Simulation summary

GGA-PBE run on CoFe in P6̄m2, No. 187 finished: density of states within about 0.4 eV of the Fermi level = 1.804 states/eV per atom, spin polarisation near the Fermi level = 21.78 %
GGA-PBE run on ordered CoS₀.₅Se₀.₅ in P6̄m2, No. 187 finished: density of states within about 0.4 eV of the Fermi level = 0.957 states/eV per atom
GGA-PBE run on PtNi₂Cu in P3m1, No. 156 finished: density of states within about 0.4 eV of the Fermi level = 1.215 states/eV per atom, spin polarisation near the Fermi level = -61.05 %, largest spin moment on one atom = 0.756 μB
vdW-DF-cx run on PdCl₂ (palladium dichloride) in R3̄m, No. 166 (remark: doubtful) finished: density of states within about 0.4 eV of the Fermi level = 1.463 states/eV per atom